Calculated properties

Calculations on a surface Ni atom (bonded to 4 Si, and to Cl of the adsorbate; 0.2 Å above the adsorbate-free surface's top heavy atom; one of 2 alike) beside intact adsorbed SOCl2 on clean NiSi(010) (Pnma setting, b the shortest axis) (coverage 0.89 per nm²) with RPBE ΔSCF on r2SCAN+rVV10 geometries (remark: its lab check passed, but had no case like this; the thin slab distorts; the surface is metastable, as it has a lower form; at best metastable, as a reacted form is lower) yield a ΔBE(Ni 2p3/2) vs. the substrate peak of -0.79 eV.